Simulation summary

orthorhombic Hf<sub>2</sub>Zn<sub>3</sub>Si (Fmmm, no. 69) was studied in optB88-vdW, where its density of states within about 0.4 eV of the Fermi level equals 0.328 states/eV per atom.
monoclinic MoWCoNi<sub>2</sub>Si<sub>4</sub> (C2, no. 5) was studied in hybrid DFT (HSE06), where its density of states within about 0.4 eV of the Fermi level equals 0.288 states/eV per atom.
Within DFT (LDA), Hf6CN5 (C2/m) (-2.4% uniaxial strain along [010]) is found to have a density of states within about 0.4 eV of the Fermi level of 0.260 states/eV per atom.
tetragonal HfTiZr<sub>2</sub>Ta<sub>4</sub>Ge<sub>4</sub> (P4mm, no. 99) (+2% strain along the [100] axis, no transverse cell relaxation) was studied in DFT (PBEsol), where its density of states within about 0.4 eV of the Fermi level equals 0.547 states/eV per atom, its energy relative to the unstrained cell equals 4.274 meV/atom and its uniaxial stress, positive in tension equals 3.979 GPa.
orthorhombic MnAu<sub>5</sub> (Pmmn, no. 59) ((100) biaxial strain, ε = +2.4%) was studied in DFT (LDA), where its density of states within about 0.4 eV of the Fermi level equals 0.393 states/eV per atom, its spin polarisation near the Fermi level equals -27.18 % and its largest spin moment on one atom equals 3.816 μB.
Within DFT (LDA), orthorhombic ordered SnSe<sub>0.5</sub>S<sub>1.5</sub> (Pmc2<sub>1</sub>, no. 26) (in the Pb<sub>2</sub>SeS<sub>3</sub> lattice) is found to have a density of states within about 0.4 eV of the Fermi level of 0.103 states/eV per atom.
Within DFT (PBEsol), monoclinic Nb<sub>4</sub>Pd<sub>4</sub>Si<sub>3</sub>Ge (Pm, no. 6) (uniaxial strain ε = -2.4% along [010]) is found to have a density of states within about 0.4 eV of the Fermi level of 0.560 states/eV per atom, an energy relative to the unstrained cell of 3.561 meV/atom and a uniaxial stress, positive in tension of -3.165 GPa.
Mg2Sn5S5Se2 (R3m) (-1.6% biaxial strain in the (10-10) plane) was studied in DFT (LDA), where its density of states within about 0.4 eV of the Fermi level equals 0.064 states/eV per atom.
tetragonal UNi<sub>2</sub>Ge<sub>2</sub> (I4/mmm, no. 139) (+3% biaxial strain in (100), no Poisson relaxation) was studied in DFT (LDA), where its density of states within about 0.4 eV of the Fermi level equals 1.851 states/eV per atom and its largest spin moment on one atom equals 1.889 μB.
Within BEEF-vdW, cubic MnRuZnGa (F-43m, no. 216) (parallel spins) is found to have a density of states within about 0.4 eV of the Fermi level of 0.490 states/eV per atom, a spin polarisation near the Fermi level of -30.82 % and a largest spin moment on one atom of 3.277 μB.
Ni6PtGe4 (P3m1) was studied in BEEF-vdW, where its density of states within about 0.4 eV of the Fermi level equals 0.574 states/eV per atom.
Within SOGGA, tetragonal CoPt<sub>12</sub>Rh<sub>3</sub> (P4/mmm, no. 123) is found to have a density of states within about 0.4 eV of the Fermi level of 1.504 states/eV per atom, a spin polarisation near the Fermi level of -8.57 % and a largest spin moment on one atom of 2.013 μB.
Within DFT (r2SCAN), monoclinic Mn<sub>3</sub>Fe<sub>3</sub>PdNi (C2/m, no. 12) is found to have a density of states within about 0.4 eV of the Fermi level of 0.771 states/eV per atom, a spin polarisation near the Fermi level of -40.91 % and a largest spin moment on one atom of 3.493 μB.
hexagonal TaW<sub>3</sub>Se<sub>8</sub> (P-6m2, no. 187) was studied in N12, where its density of states within about 0.4 eV of the Fermi level equals 0.220 states/eV per atom.
Within DFT (LDA), tetragonal CrRh<sub>2</sub>Ni<sub>9</sub> (P4/mmm, no. 123) is found to have a density of states within about 0.4 eV of the Fermi level of 1.668 states/eV per atom, a spin polarisation near the Fermi level of 6.98 % and a largest spin moment on one atom of 1.108 μB.
monoclinic ZrTiAs<sub>2</sub>Se<sub>2</sub> (C2/c, no. 15) was studied in MS-B86bl, where its density of states within about 0.4 eV of the Fermi level equals 0.221 states/eV per atom.